Calculations on Pt_Al in sapphire (alumina) (charge +1, atom: Al with 6 O at 1.82 to 2.06 Å, 2.7 Å from the defect) with PBEsol ΔSCF on r2SCAN geometries (remark: such values missed their lab check, which had only other elements) yield an Al 2p core-level shift (CLS) referenced to the ideal bulk crystal of 0.74 eV.
Calculations on Ge_Al in aluminum nitride (charge +1, atom: Al with 4 N at 1.87 to 1.92 Å, 3.1 Å from the defect) with PBEsol ΔSCF on r2SCAN geometries (remark: such values missed their lab check, which had only other elements) yield an Al 2p core-level shift (CLS) referenced to the ideal bulk crystal of 0.55 eV.